Calculated properties

Task: estimate the TASK result for a regular Si-Si bond near the interface of SiO2 on Si(001) under 1.5% biaxial compression (1.5 Å from interface 1 into the Si, bonds to 1 O and 3 Si) (remark: one site in one model; shallow levels aren't counted; a lower state of another sort isn't counted).
Answer: stable charge across the gap of Si 0.00 e